{"formula": "H-terminated Si(110) (one H per surface Si atom)", "case": "etch step (*Si)(*SiH)2SiH + NH3(g) → (*SiH)2SiH(NH2) + *SiH (NH3 breaking the Si-Si back bond), 1.25 nm² cell", "xc": "transition-state theory on rev-vdW-DF2//r2SCAN+rVV10", "remark": "r2SCAN+rVV10 missed its lab check on barriers", "log10 of the rate of crossing the barrier in s⁻¹ (from the gas at 1 Torr, per free site, 25 °C)": -12.2, "log10 of the rate of crossing the barrier in s⁻¹ (from the gas at 1 Torr, per free site, 250 °C)": -6.0, "log10 of the rate of crossing the barrier in s⁻¹ (from the gas at 1 Torr, per free site, 600 °C)": -2.6, "log10 of the rate constant of crossing the barrier in s⁻¹ (from the adsorbed state, 25 °C)": -6.6}
{"formula": "pristine NiAl (110) facet", "case": "Si atom (in H7NSi3; bonded to 2 H and N, and to 2 Ni and Al of the surface) of reacted trisilylamine (split into H7NSi3 (on Al and Ni) and 2 × H (on Ni)), coverage 1.08 per nm²", "xc": "r2SCAN+rVV10", "remark": "other products may be lower", "height above the adsorbate-free surface's top heavy atom [Å]": 1.7}
{"formula": "an isolated pair of neutral Y and Lu atoms", "case": "lowest electronic state found, head-on collision, by centre-of-mass energy", "xc": "scalar-relativistic r2SCAN", "remark": "not checked against measurements", "distance of closest approach (at 1000 eV) [Å]": 0.690, "distance of closest approach (at 3000 eV) [Å]": 0.511}
{"formula": "HfO₂ (polar orthorhombic, Pca2_1) co-doped with Al on 12.5% and Ce on 6.25% of cation sites, with charge-compensating vacancies on 3.12% of the O sublattice", "case": "stress-free, one quasi-random Hf26Al4Ce2O62 cell", "xc": "r2SCAN+rVV10", "effective coordination number of Al": 5.2, "mean bond length of Al [Å]": 1.915, "effective coordination number of Hf": 6.4, "mean bond length of Hf [Å]": 2.118, "effective coordination number of Ce": 6.6, "mean bond length of Ce [Å]": 2.271}
{"formula": "Si–O bond cleavage in Si(OH)F₂-OH via acid hydrolysis with H₃O⁺ in water", "case": "3 further explicit waters, etchant at 1 mol/L, associative path", "xc": "PBE0-D3(BJ)/SMD//B3LYP-D4", "remark": "this method missed its lab check; probably too high, as the hydronium must stay beside the bond", "Gibbs energy of the product complex relative to the separated reactants (25 °C) [kJ/mol]": 24.6}
{"formula": "α-As₂Te₃", "case": "Ru_As center, on the 4i site with 6 Te neighbours at a mean 2.87 Å", "xc": "r2SCAN+rVV10", "Bader charge of the Ru atom (defect charge 0) [e]": 0.08, "Bader charge of the Ru atom (defect charge -1) [e]": 0.00}
{"formula": "gas-phase dissociative ionization e⁻ + BMe3(AsH3) → BMe2(AsH3) + CH3⁺ + 2 e⁻", "xc": "r2SCAN-D4//ωB97X-D3(BJ)", "remark": "not checked against measurements", "thermochemical threshold energy at 0 K [eV]": 13.72}
{"formula": "SiH₃* → SiH₂* + H* on W(110)", "xc": "RPBE//rev-vdW-DF2", "activation barrier from the adsorbed reactant [eV]": 0.04}
{"formula": "[Zn(C₆H₄N₃)(H₂O)₅]+ (solvent: water)", "case": "octahedral, singlet, ligand bound by 1 ring N; ligand, in any protonation state: benzotriazole", "xc": "ωB97M-V/SMD//B3LYP-D4 with no outer waters", "HOMO energy [eV]": -8.567, "LUMO energy (may be a diffuse state) [eV]": 0.451, "continuum solvation energy [kJ/mol]": -316.9, "dipole moment (about the center of mass) [D]": 13.32}
{"formula": "zinc-blende AlP", "sg": "#216", "case": "Be_Al center, charge -1, no free-carrier scattering", "xc": "PBEsol (partly with r2SCAN force constants) + T-matrix and Boltzmann transport", "remark": "the same calculation in r2SCAN missed its lab check on dopants that give free carriers; the defect's scattering is probably a little low", "threshold defect concentration (lowering the lattice thermal conductivity at 300 K by 10%) [cm⁻³]": 4.8e+19, "threshold defect concentration (lowering the lattice thermal conductivity at 300 K by 50%) [cm⁻³]": 8.1e+20}
{"formula": "Mg3Pd", "sg": "P63cm", "case": "r2SCAN structure", "xc": "HSE06", "ballistic conductance per area (across the (0001) plane) [×10¹⁵ S/m²]": 0.637, "ballistic conductance per area (across the (10-10) plane) [×10¹⁵ S/m²]": 0.577, "ballistic conductance per area (across the (11-20) plane) [×10¹⁵ S/m²]": 0.593, "ballistic conductance per area (across the (10-11) plane) [×10¹⁵ S/m²]": 0.623}
{"formula": "fluorite-type AuGa₂", "case": "r2SCAN structure", "xc": "r2SCAN + Boltzmann transport with a constant mean free path", "remark": "this method missed its lab check; the bands' parts of the mean Hall coefficient nearly cancel, so unequal scattering could change even its sign", "apparent carrier density from the size of the mean Hall coefficient at 295 K [×10²² cm⁻³]": 32.4, "Hall mobility at 295 K per nm of mean free path [cm²/(V s)]": 0.183}
{"formula": "dissociation of adsorbed CoH(PF₃) into adsorbed CoH and PF₃ on the Si-terminated CoSi₂(111) surface", "xc": "harmonic transition-state theory on optB88-vdW//rev-vdW-DF2", "remark": "the same calculation in rev-vdW-DF2 missed its lab check on barriers; the barrier may be too low, as DFT didn't follow the whole path", "log10 of the forward rate constant in s⁻¹ (200 °C)": -1.1, "log10 of the forward rate constant in s⁻¹ (300 °C)": 1.5, "log10 of the forward rate constant in s⁻¹ (400 °C)": 3.4, "log10 of the backward rate constant in s⁻¹ (300 °C, per site at unit coverages)": 6.4}
{"formula": "alpha-Al₂O₃", "sg": "#167", "case": "V_O center, in its lowest form at each charge", "xc": "DD-r2SCAN", "remark": "not checked against measurements", "lowest principal value of the elastic dipole (positive if it expands the crystal) (charge +2, Fermi level at the valence band top) [eV]": -0.5, "middle principal value of the elastic dipole (positive if it expands the crystal) (charge +2, Fermi level at the valence band top) [eV]": 1.2, "highest principal value of the elastic dipole (positive if it expands the crystal) (charge +2, Fermi level at the valence band top) [eV]": 17.3}
{"formula": "amorphous gallium-zinc oxide (2:1 Ga:Zn)", "case": "O atom (bonded to 2 Ga and 2 Zn at 1.84 to 2.29 Å), defect-free, quenched sample 1", "xc": "LAK on r2SCAN geometries", "remark": "such values missed their lab check; a learned potential made the glass", "quadrupole coupling C_Q of ¹⁷O [MHz]": -3.28}
{"formula": "the reaction CHCHCHC* → CHCHCH* + C* on Si-terminated C54-TiSi2(111)", "xc": "RPBE//rev-vdW-DF2", "remark": "the surface itself rearranges; the saddle has no imaginary mode on a rigid slab; the barrier may be too low, as DFT didn't follow the whole path", "activation barrier from the adsorbed reactant [eV]": 1.42}